Compound; Space group; System; Method; Remark; Result
Hf(HBr)NBr on Hf/N-terminated HfN(100); -; -; rev-vdW-DF2; the program warned about an electronic state; Hf-N bond length within the adsorbate 1.87 Å
tetragonal niobium monoarsenide; I41md; suspended (112)-oriented film, 1.13 nm in thickness,, asymmetric slab of 10 atomic layers, Nb-terminated top surface, T = 300 K, transport along [11-1]; PBEsol on rescaled r2SCAN geometries; "not checked against measurements; functionals differ widely on its moments"; "ballistic conductance per width (Fermi level shifted by -0.2 eV) 2.66 G₀/nm; ballistic conductance per width (Fermi level shifted by -0.1 eV) 3.73 G₀/nm; ballistic conductance per width (Fermi level shifted by +0.1 eV) 3.11 G₀/nm; ballistic conductance per width (Fermi level shifted by +0.2 eV) 3.82 G₀/nm"
α-TeO2; P41212; Cu on Te's site; DD-RSH-CAM; this charge state isn't settled; "distance from the Cu atom to its nearest neighbour, O (charge +2) 1.89 Å; displacement of the Cu atom from the lattice site (charge +2) 0.75 Å; distance from the Cu atom to its nearest neighbour, O (charge -2) 1.90 Å; displacement of the Cu atom from the lattice site (charge -2) 0.41 Å; distance from the Cu atom to its nearest neighbour, O (charge -3) 1.93 Å; displacement of the Cu atom from the lattice site (charge -3) 0.62 Å"
gas-phase reaction Zr(NMe2)3(OEt) → Zr(NMe2)3 + OEt; -; -; a collision-limit estimate on PBE0-D3(BJ); not checked against measurements; "log10 of an upper bound on the high-pressure rate constant in s⁻¹ (200 °C) -31.8; log10 of an upper bound on the high-pressure rate constant in s⁻¹ (300 °C) -22.9; log10 of an upper bound on the high-pressure rate constant in s⁻¹ (400 °C) -16.6"
amorphous In-Ga-Zn oxide (In:Ga:Zn = 1:2:1); -; "O atom (bonded to 1 Ga and 2 Zn; 2.87 Å from the defect) at an O vacancy (charge +2; the missing O was bonded to 3 Ga; nearest metals Ga at 2.5 Å, Ga at 2.7 Å, Ga at 3.3 Å, Zn at 3.3 Å and Zn at 3.4 Å)"; LAK on r2SCAN geometries; "such values missed their lab check; a learned potential made the glass; includes a lasting rearrangement of the glass"; quadrupole coupling C_Q of ¹⁷O 4.07 MHz
amorphous InGaZnO4 with a low mass density of 4.75 g cm⁻³; -; "O atom (bonded to 2 In and 1 Zn; to 2 In and 2 Zn without the defect; 2.31 Å from the defect) at an O vacancy (charge +2; the missing O was bonded to 2 In and 1 Ga; nearest metals In at 2.1 Å, In at 2.3 Å, Ga at 2.7 Å, Ga at 3.3 Å and Ga at 3.9 Å)"; HSE06 on r2SCAN geometries; "such values missed their lab check; a learned potential made the glass"; quadrupole coupling C_Q of ¹⁷O 4.11 MHz
a-HfO2 functionalized with OH at 6.7 groups/nm²; -; "surface Hf atom (bonded to 6 O, and to C of the adsorbate; 3.2 Å below the adsorbate-free surface's top heavy atom) beside intact adsorbed 1,3-dimethylimidazol-2-ylidene, θ = 0.84 nm⁻²"; r2SCAN+rVV10; one small patch, and a learned potential made the glass; "shortest bond length Hf-O 2.05 Å; longest bond length Hf-O 2.29 Å; bond length Hf-C (to the adsorbate) 2.48 Å"
LaF3 surface with (0001) orientation; -; reaction La* + 3 F* + iPrOH(g) → La vacancy + LaF2(OiPr)(g) + HF(g) at a top La atom (originally bonded to 9 F), 1.33 nm² slab cell; ωB97M-V//r2SCAN+rVV10; r2SCAN+rVV10 missed its lab check on which materials etch; overall reaction energy per atom removed 7.13 eV
C40 moly disilicide; -; Cl_i; HSE06; "an unsure finite-size correction; a lower state may be missing; this method missed its lab check"; "transition level above valence band (+1/-1) 0.30 eV; transition level below conduction band (+1/-1) 0.24 eV"
bare Ru(0001); -; "reaction [CH3S]* + Ru(tmm)(CO)3 → [CH3S]Ru(tmm)(CO)2* + CO (Ru(tmm)(CO)3 = tricarbonyl(trimethylenemethane)ruthenium) at a full inhibitor layer of methanethiol (bound by MeSH → CH3S* + ½ H2; 6.3 per nm²), 1.57 nm² cell"; rev-vdW-DF2//r2SCAN+rVV10; "not checked against measurements; the separated products may be too high"; reaction energy (from the separated reactants to the separated products) 1.54 eV
H_i in a-In-Ga-Zn-O (In:Ga:Zn = 1:3:2); -; 168-atom model no. 8; HSE06 + transition-state theory with r2SCAN prefactors; "a learned potential made the glass; the activation energy is too high, to judge by measurements"; "activation energy of the defect's diffusivity (charge +1, 100 to 400 °C) 1.14 eV; log10 of the diffusivity's Arrhenius prefactor in cm²/s (charge +1, 100 to 400 °C) -1.6"
α-quartz SiO2; P3221; Al on Si's site next to C on Si's site, charge -1, C1 symmetry, local vibrational mode: the 4th highest of 5, in a phonon gap; r2SCAN; its lab check passed, but had no case like this; isotope shift of the harmonic wavenumber (¹³C in place of ¹²C at the defect's C) -10.1 cm-1